Computed values

According to rev-vdW-DF2, H(ads) on CoSi(100) with mixed Co–Si termination and 13.7 Si(ads) per nm² already present (cell cross-section 1.17 nm^2) (remark: this method missed its lab check on clean surfaces) has a formation energy (against H2(g)) of -0.49 eV and a change in adsorption energy from the clean surface (positive if weaker) of -0.27 eV. At the RPBE//rev-vdW-DF2 level, adsorbed SiICH$_{2}$CHCH$_{2}$ on Si-terminated CoSi$_{2}$(111) (remark: the same calculation in rev-vdW-DF2 missed its lab check) shows a formation energy (against CH4(g), SiH4(g), HI(g) and H2(g)) of 2.49 eV. According to optB88-vdW//rev-vdW-DF2, CH3NHCH2 adsorbed on Ru(0001) (remark: the same calculation in rev-vdW-DF2 missed its lab check) has a formation energy (against CH4(g), NH3(g) and H2(g)) of 0.82 eV. According to rev-vdW-DF2, CNH adsorbed on Al-terminated γ-TiAl(110) (remark: this method missed its lab check) has a formation energy (against CH4(g), NH3(g) and H2(g)) of 1.15 eV. At the r2SCAN+rVV10//rev-vdW-DF2 level, CH$_{3}$CCH$_{2}$ adsorbed on the N-terminated (10$\bar{1}$1) surface of ε-TaN (remark: the same calculation in rev-vdW-DF2 missed its lab check) shows a formation energy (against CH4(g) and H2(g)) of 1.20 eV. According to RPBE//rev-vdW-DF2, BBB adsorbed on Si-terminated PtSi(011) (axes b < a < c) (remark: the same calculation in rev-vdW-DF2 missed its lab check) has a formation energy (against BH3(g) and H2(g)) of 0.13 eV. According to optB88-vdW//rev-vdW-DF2, MoH2Cp adsorbed on Mo(111) (remark: the same calculation in rev-vdW-DF2 missed its lab check) has a formation energy (against Mo(s), CH4(g) and H2(g)) of 2.53 eV. At the rev-vdW-DF2 level, Rh(Me-amd) adsorbed on Si-terminated MnP-type RhSi(011) (axes b < a < c) (Me-amd: N,N'-dimethylacetamidinate) (remark: this method missed its lab check) shows a formation energy (against Rh(s), CH4(g), NH3(g) and H2(g)) of 3.01 eV. According to rev-vdW-DF2, adsorbed MoO(OH)Br$_{2}$ on Si-terminated Mo$_{3}$Si(110) (remark: this method missed its lab check) has a formation energy (against Mo(s), HBr(g), H2O(g) and H2(g)) of -4.03 eV. According to r2SCAN+rVV10//rev-vdW-DF2, CH$_{3}$O on Rh(111) with 6.0 preadsorbed Cl atoms per nm² (cell cross-section 1.01 nm^2) (remark: the same calculation in rev-vdW-DF2 missed its lab check on clean surfaces; the slab's lower magnetic state isn't used) has a formation energy (against CH4(g), H2O(g) and H2(g)) of 1.26 eV and a change in adsorption energy from the clean surface (positive if weaker) of 0.46 eV. According to DFT-HSE06, interstitial molecular N$_{2}$ in amorphous InGaZnO$_{4}$ quenched at 3 K/ps (adjacent to a void, where the charge 0 state is an N$_{2}$ molecule with no metal bound to either N, Fermi energy at the conduction band edge, relative to gaseous N$_{2}$) (remark: a learned potential made the glass; not checked against measurements; without dispersion; one site in one model) has a formation energy (charge 0) of 1.55 eV. At the optB88-vdW//rev-vdW-DF2 level, Cu(CH$_{3}$) on Cu(111) (remark: the same calculation in rev-vdW-DF2 missed its lab check) shows a formation energy (against Cu(s), CH4(g) and H2(g)) of 1.40 eV. At the HSE06 (relaxed in HSE06) level, a-In-Ga-Zn-O (In:Ga:Zn = 3:2:1) containing an Cl_i defect (site-averaged, E$_{F}$ at the CBM, relative to ½Cl$_{2}$) (remark: a learned potential made the glass; not checked against measurements) shows a formation energy (charge -1) of -0.39 eV. At the r2SCAN+rVV10//rev-vdW-DF2 level, cyclo[CH(SiCl)CHCHCHCH] adsorbed on Ni/Si-terminated NiSi(010) (axes b < a < c) (remark: the same calculation in rev-vdW-DF2 missed its lab check) shows a formation energy (against HCl(g), SiH4(g), CH4(g) and H2(g)) of 2.97 eV. At the HISS level, an N vacancy near the interface of Si$_{3}$N$_{4}$ on polar Al$_{0.25}$Ga$_{0.75}$N surfaces (Si$_{3}$N$_{4}$/Al$_{0.25}$Ga$_{0.75}$N interface #2 (N-polar, (000$\bar{1}$)), 4.0 Å on the amorphous Si$_{3}$N$_{4}$ side, bonded to 3 Si, E$_{F}$ at the valence-band top of Al$_{0.25}$Ga$_{0.75}$N, N$_{2}$ molecules as reference) (remark: one site in one model; the defect moves or rebonds away from this site; not checked against measurements) shows a formation energy (charge -1) of 6.44 eV. At the DFT-r2SCAN level, F on O's site in amorphous In-Ga-Zn oxide (In:Ga:Zn = 2:3:1) (at an O site originally bonded to Ga at 1.86 Å, Ga at 1.87 Å, In at 2.30 Å, Fermi level at the conduction band minimum, against ½F2 and ½O2) (remark: a learned potential made the glass; not checked against measurements; one site in one model) shows a formation energy (charge +1) of -0.81 eV and a formation energy (charge -1) of 0.71 eV. According to HISS, oxygen vacancy near the a-SiO$_{2}$/a-InGaZnO$_{4}$ interface (model 2) (with the Fermi level at the a-InGaZnO$_{4}$ VBM and O$_{2}$ molecules as reference state, 3.2 Å into a-InGaZnO$_{4}$ from interface 1, bonds to 2 gallium and 1 zinc) (remark: one site in one model; not converged with the cell's size; not checked against measurements) has a formation energy (charge +1) of 1.71 eV and a formation energy (charge 0) of 4.35 eV. According to DFT-HSE06, an H interstitial near the Al$_{2}$O$_{3}$/GaN(0001) interface (1.3 Å into the GaN from interface 1, the Ga face, (0001), of GaN against Al2O3, bonded to 1 N at charge +1, bonded to 1 Ga at charge -1, Fermi level at the VBM of GaN, against H2 molecules) (remark: one site in one model; its depth differs with its charge; not checked against measurements) has a formation energy (charge -1) of 4.23 eV. At the r2SCAN+rVV10//rev-vdW-DF2 level, SiH on Co(0001) (remark: the same calculation in rev-vdW-DF2 missed its lab check) shows a formation energy (against SiH4(g) and H2(g)) of -0.73 eV. At the optB88-vdW//rev-vdW-DF2 level, CH$_{2}$CH$_{2}$OH on Ni(111) (remark: the same calculation in rev-vdW-DF2 missed its lab check) shows a formation energy (against CH4(g), H2O(g) and H2(g)) of 1.61 eV. At the RPBE//rev-vdW-DF2 level, SiCl2N(CH3)2 adsorbed on Si-terminated C54-TiSi2(111) (remark: the same calculation in rev-vdW-DF2 missed its lab check) shows a formation energy (against CH4(g), NH3(g), SiH4(g), HCl(g) and H2(g)) of 0.35 eV. At the DFT-HSE06 level, a single O$_{2}$ molecule in an interstitial position in amorphous Ga$_{2}$O$_{3}$ (site next to a void, relaxing at q = 0 to triplet O$_{2}$ with no O–metal bonds, Fermi level at the CBM, referenced to gas-phase O$_{2}$) (remark: a learned potential made the glass; not checked against measurements, and a related check on crystals missed; without dispersion; one site in one model) shows a formation energy (charge 0) of 0.64 eV, a formation energy (charge -1) of -0.23 eV and a formation energy (charge -2) of -1.21 eV. At the DFT-HSE06 level, a-In-Ga-Zn-O (In:Ga:Zn = 1:1:2) containing an O_i defect (Fermi energy at the conduction band edge, ½O$_{2}$ reference, site relaxing to an O–O peroxide dimer in the 0 charge state, with Ga at 1.96 Å and Zn at 2.06 Å on one end, Ga at 1.88 Å and Zn at 1.93 Å on the other) (remark: a learned potential made the glass; not checked against measurements, and a related check on crystals missed; one site in one model) shows a formation energy (charge 0) of 1.10 eV and a formation energy (charge -2) of -1.69 eV. According to rev-vdW-DF2, cyclo[CCCHCHCH] on Ru/Si-terminated CsCl-type RuSi(110) (remark: this method missed its lab check) has a formation energy (against CH4(g) and H2(g)) of 6.57 eV.